crystal & space group & theory & F$_{vib}$ including zero-point energy at 50 K [meV/atom] & F$_{vib}$ including zero-point energy at 100 K [meV/atom] & F$_{vib}$ including zero-point energy at 200 K [meV/atom] & F$_{vib}$ including zero-point energy at 298 K [meV/atom] & F$_{vib}$ including zero-point energy at 600 K [meV/atom] & F$_{vib}$ including zero-point energy at 1000 K [meV/atom] \\
\hline
SnHgAg$_{2}$Se$_{2}$S$_{2}$ & Fmm2 & r2SCAN+rVV10 & 23 & 15 & -15 & -56 & -224 & -506 \\
ordered RbI$_{0.5}$Br$_{0.375}$Cl$_{0.125}$ & R-3m & r2SCAN+rVV10 & 10 & -1 & -39 & -90 & -290 & -616 \\